Computed values

With r²SCAN, we obtain for tetragonal Na3Ir4Si4 (space group I4/mmm, tetragonal) a magnetic moment per atom of 0.00 μB/atom.
Calculations on monoclinic Li15GdCO7 (space group Cm, monoclinic) with r²SCAN (remark: the magnetic order is undecided) yield a magnetic moment per atom of 0.29 μB/atom.
With r2SCAN+rVV10, we obtain for InAlGe2Se2 (space group R3m) a magnetic moment per atom of 0.00 μB/atom.
Calculations on monoclinic Ba3La2GeS4 (space group Cm, monoclinic) with r²SCAN yield a magnetic moment per atom of 0.00 μB/atom.
With r²SCAN, we obtain for tetragonal BaSrCaH4Cl2 (space group P4/nmm, tetragonal) a magnetic moment per atom of 0.00 μB/atom.
With r²SCAN, we obtain for rhombohedral Pd3AuBi2Sb6 (space group R-3, rhombohedral) a magnetic moment per atom of 0.00 μB/atom.
With r2SCAN+rVV10, we obtain for monoclinic La3NTe3 (space group C2/m, monoclinic) a magnetic moment per atom of 0.00 μB/atom.
With r²SCAN, we obtain for rhombohedral MnRu3Ga4 (space group R-3m, rhombohedral) a magnetic moment per atom of 0.41 μB/atom.
Calculations on ScTe2 (space group P-3m1) with vdW-DF-cx yield a magnetic moment per atom of 0.00 μB/atom.
Calculations on CaAg3HfTa3O12 (space group R3c) with r²SCAN yield a magnetic moment per atom of 0.00 μB/atom.
Calculations on triclinic Mg3Zn8GaTe12 (space group P1, triclinic) with HSEsol yield a magnetic moment per atom of 0.00 μB/atom.
Calculations on tetragonal HfCoAuZn (space group I-4m2, tetragonal) with r²SCAN yield a magnetic moment per atom of 0.00 μB/atom.
With rev-vdW-DF2, we obtain for tetragonal Nb7PdSe (space group P4/nmm, tetragonal) a magnetic moment per atom of 0.00 μB/atom.
With r²SCAN, we obtain for tetragonal TbRu2Si2 (space group I4/mmm, tetragonal) (remark: 4f moments left out) a magnetic moment per atom of 0.00 μB/atom.
Calculations on tetragonal CuHgZnAlTe4 (space group I-4, tetragonal) with r2SCAN+rVV10 yield a magnetic moment per atom of 0.00 μB/atom.
With r²SCAN, we obtain for trigonal Sc10C5Sb4HF (space group P3m1, trigonal) a magnetic moment per atom of 0.00 μB/atom.
With r²SCAN, we obtain for tetragonal KIr2B2 (space group I4/mmm, tetragonal) a magnetic moment per atom of 0.00 μB/atom.
Calculations on BeSc2SiO6 (space group P21/c) with r²SCAN yield a magnetic moment per atom of 0.00 μB/atom.
Calculations on tetragonal ScPt6Zn (space group P4/mmm, tetragonal) with r²SCAN yield a magnetic moment per atom of 0.00 μB/atom.
Calculations on trigonal Y9Hf10N20 (space group P-3m1, trigonal) with r²SCAN yield a magnetic moment per atom of 0.00 μB/atom.
With r2SCAN+U+rVV10, we obtain for triclinic (VO)2(PO4)2·H2O (space group P-1, triclinic) a magnetic moment per atom of 0.00 μB/atom.
Calculations on hexagonal Ho3Cu2Si4 (space group P-62m, hexagonal) with r²SCAN (remark: 4f moments left out) yield a magnetic moment per atom of 0.00 μB/atom.
Calculations on tetragonal Mo3Au2Si6 (space group I4/mmm, tetragonal) with r²SCAN yield a magnetic moment per atom of 0.00 μB/atom.
With r2SCAN+rVV10, we obtain for BC35N2 (space group Cm) a magnetic moment per atom of 0.00 μB/atom.
Calculations on monoclinic Hg2WMoO8 (space group Pc, monoclinic) with r²SCAN yield a magnetic moment per atom of 0.00 μB/atom.
With r²SCAN, we obtain for rhombohedral ordered Ge0.125Si0.875 (space group R3m, rhombohedral) a magnetic moment per atom of 0.00 μB/atom.
With r²SCAN, we obtain for Cs8USn7I8O48 (space group C2) a magnetic moment per atom of 0.00 μB/atom.
Calculations on hexagonal YbGa3 (space group P63/mmc, hexagonal) with r²SCAN yield a magnetic moment per atom of 0.00 μB/atom.
With r2SCAN+rVV10, we obtain for monoclinic K2ZrGe2O7 (space group C2/c, monoclinic) a magnetic moment per atom of 0.00 μB/atom.
With r²SCAN, we obtain for cubic Na2PbSn(SO4)3 (space group P213, cubic) a magnetic moment per atom of 0.00 μB/atom.
With r2SCAN+rVV10, we obtain for Cu2CdSiS4 (space group Pnma) a magnetic moment per atom of 0.00 μB/atom.
With r²SCAN, we obtain for tetragonal ordered Mg0.25Hg0.75S (space group I-42m, tetragonal) a magnetic moment per atom of 0.00 μB/atom.